Calculated properties

- C₄H₃₂N₂O₂₀P₄Zn (P1̄, #2): r²SCAN+rVV10 mh* (5° from b) 11 m_0, m* of holes at 8° from the normal to (100) 29 m_0
- BaAg₂CrS₄ (I222, #23): r2SCAN B0 43 GPa